DFT results

Within DFT-r2SCAN, La10US16 (P-4) is found to have a magnetic moment on the uranium atom of 2.64 μ_B. the calcium selenide CaSe2 (I4/mcm, no. 140) was studied in r2SCAN shifted to the HSE06 gap, where its refractive index extrapolated to infinite wavelength equals 2.62, its high-frequency dielectric constant ε∞ equals 6.85, its n(589 nm) equals 2.87, its optical birefringence (λ → ∞) equals 0.539, its Δn at 589 nm equals 0.725 and its lowest photon energy with direct absorption coefficient α_dir ≥ 1 μm⁻¹ equals 2.58 eV.